{"formula": "InGaZnO4", "sg": "P2/m", "case": "Hf on In's site next to interstitial O, Ga and Zn ordered in rows, charge +2, spin 1/2, on the In site with 6 O at a mean 2.19 Å, about Cs symmetry, nucleus: Ga with 5 O at 1.86 to 2.22 Å, 2.22 Å from the atom with the most spin", "xc": "hybrid DFT (HSE06)", "remark": "the isotropic part lacks core polarization", "⁶⁹Ga isotropic hyperfine coupling [MHz]": 1.11, "⁶⁹Ga anisotropic hyperfine parameter b (A∥ = a + 2b) [MHz]": 0.48}
{"formula": "HfO2(-111) (monoclinic, hydroxylated, terminal OH 2.3/nm², bridging OH 2.3/nm²)", "case": "reaction O-H* + SiMe3(NMe2) → O-SiMe3* + HNMe2 (SiMe3(NMe2) = (dimethylamino)trimethylsilane), 1.31 nm² cell, gas at 10 Pa", "xc": "transition-state theory on r²SCAN+rVV10", "remark": "this method missed its lab check on sticking probabilities; the adsorbed and transition states count from slightly different forms of the surface; the reference surface relaxed to a lower form", "log10(r_net / s⁻¹) per site at 150 °C, competing reactions neglected": 0.5, "log10(r_net / s⁻¹) per site at 250 °C, competing reactions neglected": -0.2, "log10(r_net / s⁻¹) per site at 350 °C, competing reactions neglected": -0.7, "log10(r_net / s⁻¹) per site at 450 °C, competing reactions neglected": -1.0}
{"formula": "polar orthorhombic (Pca21) Hf0.5Zr0.5O2 with Y on 6.25% of the cation sites, Ce on 3.12% of the cation sites and compensating vacancies on 1.56% of the O sites", "case": "stress-free, one quasi-random Zr15Hf14Y2CeO63 cell", "xc": "r²SCAN+rVV10", "remark": "not checked against measurements", "mean optical dielectric constant": 4.90}
{"formula": "BaPdGe3", "sg": "I4mm", "case": "r2SCAN structure", "xc": "HSE06 + Boltzmann transport with a constant mean free path", "remark": "the same calculation in r2SCAN missed its lab check; the mean Hall coefficient's sign depends on the scattering that is assumed", "ordinary Hall coefficient R0 at 295 K in a weak field parallel to a (negative for electron-like carriers) [×10⁻¹⁰ m³/C]": -1.48, "295 K low-field ordinary Hall coefficient (B along c, electrons negative, holes positive) [×10⁻¹⁰ m³/C]": 1.86, "low-field ordinary Hall constant at 295 K, averaged over field directions (positive if hole-like) [×10⁻¹⁰ m³/C]": -0.365}